First-principles data

LaFeNiSi2 [I-4m2] was studied in PBEsol, where its lowest optical phonon at the zone centre (negative if imaginary) equals 154.5 cm⁻¹.
Within PBEsol, Ga3Al3As2Sb4 [P3m1] is found to have a lowest optical phonon at the zone centre (negative if imaginary) of 30.47 cm⁻¹.
CoMn3Ni4 [P4/mmm] was studied in MEAM (force field) (remark: not the ground state), where its lowest optical phonon at the zone centre (negative if imaginary) equals 67.60 cm⁻¹.
SnSiO4 [I-4] (+1.5% biaxial strain parallel to (001)) was studied in PBEsol, where its lowest optical phonon at the zone centre (negative if imaginary) equals 117.0 cm⁻¹.
Within PBEsol, Au6AgPd [Cmmm] (with the lattice vectors of Au6LiAg) is found to have a lowest optical phonon at the zone centre (negative if imaginary) of 60.61 cm⁻¹.
Within r²SCAN, NaAcSeTe [R3m] is found to have a lowest optical phonon at the zone centre (negative if imaginary) of 82.41 cm⁻¹, a mean electronic relative permittivity of 5.448, a long-wavelength refractive index (mean over directions) of 2.334 and a birefringence (extraordinary less ordinary index) of -0.215.
Within PBEsol, Zn3AsBr3 [Pm] is found to have a lowest optical phonon at the zone centre (negative if imaginary) of 40.32 cm⁻¹.
KBrCl2 [R-3m] (+4.5% shear strain between [1-100] and [0001]) was studied in r²SCAN, where its lowest optical phonon at the zone centre (negative if imaginary) equals 81.90 cm⁻¹, its mean electronic relative permittivity equals 2.509 and its long-wavelength refractive index (mean over directions) equals 1.584.